Calculated properties

Compound  Symmetry  Functional  Remark  Result
SrBi2Cu2O4Se2  I4/mmm  r²SCAN+rVV10  -  plasma frequency 2.49 eV; rms Fermi velocity 2.80 ×10⁵ m/s; resistivity times mean free path 25.3 ×10⁻¹⁶ Ω m²; lowest plasma frequency 0.58 eV; highest plasma frequency 3.02 eV; resistivity times mean free path along best axis 17.4 ×10⁻¹⁶ Ω m²
Ba2CaMg3  P4/mmm  DFT-r2SCAN  -  shear modulus 11.7 GPa; Young's modulus 29.2 GPa; Poisson ratio 0.24; density 2.81 g/cm³; hydrostatic bulk modulus 19.0 GPa; universal anisotropy index 2.2
ScMgCu2  Fm-3m  DFT-r2SCAN  -  colour CIELAB (L*) 73; colour CIELAB (a*) 15; colour CIELAB (b*) 7; colour CIELAB (C*) 16
HfRuIrGa  F-43m  DFT-r2SCAN  -  electrons per atom (filled shells, Hf 5d) 2.9; band centre from the Fermi level (filled shells, Hf 5d) -3.85 eV; electrons per atom (filled shells, Ru 4d) 7.4; band centre from the Fermi level (filled shells, Ru 4d) -2.88 eV; electrons per atom (filled shells, Ir 5d) 8.0; band centre from the Fermi level (filled shells, Ir 5d) -3.83 eV
TiV15O24  P1  r²SCAN+U  -  electrons per atom (filled shells, Ti 3d) 1.9; band centre from the valence band top (filled shells, Ti 3d) -5.85 eV; electrons per atom (filled shells, V 3d) 3.1; band centre from the valence band top (filled shells, V 3d) -2.97 eV; electrons per atom (filled shells, O 2p) 5.0; band centre from the valence band top (filled shells, O 2p) -5.25 eV
Mn5PdS8  F-43m  DFT-r2SCAN  -  mean Bader charge (Mn) 1.31 e; mean Bader charge (Pd) 0.34 e; mean Bader charge (S) -0.86 e
La2Au4GeSi3  P-4m2  DFT-r2SCAN  metallic, and in good metals electrons carry most of the heat  bulk over shear modulus 2.79; longitudinal sound speed 4.06 km/s; transverse sound speed 2.00 km/s; mean sound speed 2.25 km/s; Debye temperature 246 K; minimum lattice thermal conductivity 0.61 W/(m K)
Sr2Pd5Sn4  Fmmm  DFT-r2SCAN  -  formation energy -0.7 eV/atom
BaReN3  C2/c  DFT-r2SCAN  -  formation energy -0.7 eV/atom
SrAg2Al5  Immm  DFT-r2SCAN  -  field gradient Vzz (Sr) 4.01 ×10²¹ V/m²; field gradient's asymmetry (Sr) 0.30; quadrupole coupling size (Sr) 29.6 MHz; highest NQR line (Sr) 4.89 MHz; field gradient Vzz (Ag) 1.41 ×10²¹ V/m²; field gradient's asymmetry (Ag) 0.52
La6P2TeS3  C2/m  r²SCAN+rVV10  -  elastic constant (C11) 176 GPa; elastic constant (C12) 26.9 GPa; elastic constant (C13) 31.1 GPa; elastic constant (C22) 133 GPa; elastic constant (C23) 74.0 GPa; elastic constant (C33) 126 GPa
La2Co2Cu  Immm  DFT-r2SCAN  -  nearest neighbours (Co–Co) 2.40 Å; nearest neighbours (Co–Cu) 2.58 Å; nearest neighbours (La–Cu) 2.96 Å